Calculated properties

With r2SCAN, we obtain for W substitution for Si at the (114)[1-10] symmetric tilt GB in C11b-type WSi2 (substituting on the most open Si site, one antisite atom per 0.82 nm²) (remark: not checked against measurements; the antisite atom relaxes over 1 Å off that site) a segregation energy from a substitutional site in bulk WSi2 (negative if bound) of -2.66 eV.